Computed values

Calculations on a SrCuGe(11-20) slab (P63/mmc) (8.3 Å thick layer) with N12 (remark: doubtful: it includes the strain energy of another functional's geometry) yield a surface energy γ of 0.90 J m⁻².